Simulation summary

Ti3PdSi4 in Pm (+2% (001) biaxial strain) was studied in DFT (r2SCAN) (remark: doubtful), where its longest distance from Pd to its first shell of neighbours equals 2.822 Å.
Within DFT (r2SCAN), Pd3P in Pnma is found to have a longest distance from Pd to its first shell of neighbours of 2.601 Å.
Within rev-vdW-DF2, PdBrCl in Cc (+1% uniaxial strain parallel to [100]) is found to have a longest distance from Pd to its first shell of neighbours of 2.442 Å and a mean transverse strain of -0.204 %.
Within DFT (PBE), HfPdSi in Pnma (at 5 GPa) is found to have a longest distance from Pd to its first shell of neighbours of 3.101 Å and a change in volume of -2.760 %.